{"compound": "AlCu2Co(010) surface", "space_group": "C2/m", "system": "5.4-Å-thick slab", "method": "r2SCAN", "workfunction [eV]": 4.17}